Simulation summary

Formula & Symmetry & System & Theory & Remark & Result \\
\hline
α-quartz GeO2 & P3121 & F on O's site next to P on Ge's site & r2SCAN & - & metastable (+1/+2) double donor level above the valence band 3.36 eV \\
Sr$_5$O(PO$_4$)$_3$ & P6$_3$/m & at 300 K & r2SCAN & - & lattice thermal conductivity along the a axis within a single 100 nm grain 1.0 W/mK; single-grain lattice thermal conductivity κ$_l$ (b axis, 100 nm grain) 1.0 W/mK; lattice contribution to the thermal conductivity along c within one grain of size 100 nm 1.2 W/mK \\
Ba$_3$Mn$_2$ScO$_9$ & P6$_3$/mmc & - & r2SCAN & - & spin wave stiffness parameter D$_{sw}$ 122 meV Å²; exchange stiffness 1.2 pJ/m \\
Sr3CrV2O9 & P-3m1 & - & r2SCAN & - & spin wave stiffness parameter D$_{sw}$ 551 meV Å²; exchange stiffness 2.6 pJ/m \\
CrV$_2$O$_6$ & P$\bar{1}$ & - & r2SCAN+U & - & effective DOS N$_v$ (T = 300 K) 4.8e+20 cm⁻³; spacing between the uppermost valence band and the next one of like spin 0.10 eV; depth of the opposite-spin valence-band top below the VBM 1.56 eV \\
Ta$_5$W$_2$ & R$\bar{3}$m & - & r2SCAN & - & lowest-energy plasmon 20.83 eV; hyperbolic spectral bandwidth Δ(ħω) 0.00 eV \\
In$_{0.0625}$Al$_{0.0625}$Ga$_{0.875}$N/InAlN (In content 18.75%) on GaN(0001) & - & - & HSE06+SOC & this method failed a lab check: barrier for holes & VBM of In$_{0.0625}$Al$_{0.0625}$Ga$_{0.875}$N relative to In$_{0.1875}$Al$_{0.8125}$N 0.419 eV \\
Ba$_5$Hf$_4$S$_{13}$ & I4/mmm & electrons as charge carriers & HSE06+SOC & - & maximum S²σ/τ at 900 K for abs(S) ≥ 100 μV/K 19 ×10¹⁰ W/(m K² s) \\
NaLiB$_2$N$_2$H$_{10}$ & P$\bar{1}$ & P incorporated on the N sublattice, site 2i at 0.11 0.76 0.14, in equilibrium with the phases into which the crystal would decompose & r2SCAN with HSE06 band edges & - & formation energy (charge 0, Fermi level at VBM) 0.48 eV \\
CoV$_3$O$_8$ & P1 & - & r2SCAN+U shifted to the HSE06 gap & - & refractive index at 589 nm in a direction 26° from the a axis 2.54; refractive index at 589 nm at 24° to the c axis 2.66; refractive index for 589 nm light polarised at an angle of 22° to the b-axis 3.00 \\
Rb$_2$MgCrF$_6$ & I4/mmm & - & r2SCAN+U & - & opposite-spin valence band edge below the VBM 4.13 eV; fully spin-polarised energy range at the bottom of the conduction band 1.22 eV \\
Cs$_8$Br$_4$Cl$_3$ & C2/m & - & r2SCAN+rVV10 & - & electron effective mass 0.94 m0 \\
amorphous La2Si2O7 & - & interstitial Ag, mean over sites & HSE06 & this method missed its lab check; a learned potential made the glass & vertical charge transition level above the VBM, charge +2 to +1 2.43 eV; vertical (Franck–Condon) +2 → +1 transition level below the CBM 3.42 eV; vertical charge transition level above the VBM, charge 0 to +1 2.67 eV; vertical (Franck–Condon) 0 → +1 transition level below the CBM 3.16 eV; vertical charge transition level above the VBM, charge 0 to -1 5.25 eV; vertical (Franck–Condon) 0 → -1 transition level below the CBM 0.58 eV \\
Ti$_3$Cu$_4$/AlGaSb$_2$(001) Schottky contact & - & - & r2SCAN with HSE06 band edges & this method failed its lab check & barrier height Φ$_{Bn}$ 0.25 eV; barrier height Φ$_{Bp}$ 0.60 eV \\
RbAuP & Cmce & - & r2SCAN+rVV10 & - & magnitude of e²qQ/h at the Au site 929 MHz; position of the highest-frequency peak in the gold NQR spectrum 472 MHz \\
La$_3$InO$_6$ & Cmc2$_1$ & Ni incorporated on the In sublattice & r2SCAN with HSE06 band edges & - & (-3/-2) triple acceptor level below the conduction band 0.07 eV \\